Simulation summary

crystal, symmetry, method, result
monoclinic AuLa₈Zn₂, "C2/m, monoclinic", DFT (r2SCAN), free-carrier plasma frequency 2.32 eV; RMS Fermi velocity 2.79 ×10⁵ m/s; ρ_0λ product 27.3 ×10⁻¹⁶ Ω m²; lowest Drude plasma frequency 2.03 eV; maximum plasma frequency 2.56 eV; product of resistivity and electron mean free path along the most favourable axis 22.5 ×10⁻¹⁶ Ω m²
orthorhombic Ir₃Ta₂Ti, "Cmmm, orthorhombic", DFT (r2SCAN), 44 component of the elastic stiffness tensor in Voigt notation 116 GPa; 55 component of the elastic stiffness tensor in Voigt notation 115 GPa; 66 component of the elastic stiffness tensor in Voigt notation 152 GPa
monoclinic C₁₈H₁₂FeN₅O₃, "P2₁, monoclinic", r2SCAN+rVV10, calculated E_g^dir 1.70 eV
orthorhombic GdPdSn, "Pnma, orthorhombic", DFT (r2SCAN), total DOS at the Fermi energy calculated with SOC 0.50 per eV per atom
orthorhombic AgN₂Ti₄, "Cmcm, orthorhombic", DFT (r2SCAN), real permittivity ε′ at 633 nm -0.34; Im(ε) at 633 nm 19
Ca4O3F2, C2/m, DFT (r2SCAN), electric field gradient V_zz at F 0.61 ×10²¹ V/m²; (V_xx − V_yy)/V_zz at the F site 0.27
monoclinic BiCs₃F, "P2₁/c, monoclinic", r2SCAN+rVV10, electric field gradient V_zz at Bi 97.1 ×10²¹ V/m²; (V_xx − V_yy)/V_zz at the Bi site 0.20; magnitude of the Bi quadrupole coupling constant 991 MHz; highest ν_NQR(Bi) 165 MHz; electric field gradient V_zz at F -0.81 ×10²¹ V/m²; (V_xx − V_yy)/V_zz at the F site 0.80
tetragonal Au₂GaLaMg, "I-4m2, tetragonal", DFT (r2SCAN), unscreened free-carrier plasma energy ħω_p 5.15 eV; smallest principal value of unscreened ħω_p 4.38 eV; lowest plasmon frequency 12.25 eV; −ε_1/ε_2 at 633 nm 0.56; solar absorptance at zero transmittance 34 %; luminous transmittance of a 10 nm thick film 35 %